Formula; Space group; System; Method; Remark; Mean electron effective mass [electron masses]; experiment
In3AlO6; Cm; -; PBEsol; -; 0.17; -
InGa2AlO6; R3; +2.4% biaxial strain in the (0001) plane, other dimensions held; PBE; -; 0.22; -
HZO; P-4m2; +3.38% shear strain between [110] and [001]; GLLB-SC; -; 1.16; -
InBN2; P3m1; -; LDA; -; 0.21; -
YIn2N3; C2/c; -; r2SCAN; -; 0.16; -
Sr2SbPO6; Fm-3m; -; PBE; -; 0.39; -
SnSiC2; P-4m2; -; PBE; -; 0.31; -
WMo3Te8; Pmm2; -; optB88-vdW; doubtful; 0.49; -
AlScCl6; R3; -; revPBE; -; 2.23; -
NaSb; P21/c; -0.8% biaxial strain in the (100) plane; r2SCAN; -; 0.29; -
Zn3InScO6; R3m; +1% uniaxial strain along [11-20]; r2SCAN; -; 0.31; -
MgCdZn2O4; Amm2; -; vdW-DF-cx; -; 0.18; -
PbBi2HfO6; R32; at 6 GPa; PBE; -; 2.39; -
cubic ZrO2; Fm-3m; -; WC; -; 0.80; -
cubic BTO; -; -; LDA; -; 0.57; BaTiO3 (P4mm): electron mass 6.5 m_e
In2GaP3; I-4m2; -1% biaxial strain in the (110) plane; WC; -; 0.07; -
Mg2Zn3O5; R3m; -; PBE; -; 0.22; -
TiSn3S6Se2; Cm; -; GLLB-SC; -; 0.46; -
Ag5FCl4; I4/mmm; -; GFN1-xTB (tight binding); -; 1.02; -
Ga5P2As3; Cm; -; PBEsol; -; 0.06; -
rutile tin dioxide; -; +1.5% uniaxial strain along [001]; PBE; -; 0.15; unstrained SnO2 (P42/mnm): electron mass 0.3 m_e (density-of-states)
beta-tridymite SiO2; P63/mmc; -1.6% biaxial strain in the (10-10) plane; PBE; -; 0.58; SiO2 (amorphous): electron mass 0.5 m_e (film, tunnelling effective mass, thermally grown thin oxide, Fowler-Nordheim tunnelling)
BiSbSeTe2; -; 2D sheet, +1.5% uniaxial strain in its plane, at right angles to a shortest lattice vector; r2SCAN; -; 0.11; -
Ag3Cl2Br; Immm; -; revPBE; -; 0.26; -
CuH4NiO4; P-1; -; r2SCAN+rVV10; -; 2.17; -
ReO3-type tungsten(VI) oxide; -; -; vdW-DF-cx; doubtful; 0.22; WO3 (P21/c): electron mass 0.9 m_e (298 K, approximate value)
Zn4SSeTe2; Cm; -; PBEsol; -; 0.10; -
GeMgO2; P2_1/m; -; PBEsol; doubtful; 0.85; -
Ge4SSe3; Pm; +2.4% biaxial strain in the (001) plane; rSCAN; -; 0.27; -
Pb3GeS4; P4/mmm; -; r2SCAN; -; 0.16; -
lanthanum yttrium oxide; P3m1; +4.5% biaxial strain in the (10-10) plane, other dimensions held; r2SCAN; -; 0.96; -
Al5GaAs4Sb2; P1; -2% biaxial strain in the (100) plane; PBE; doubtful; 0.10; -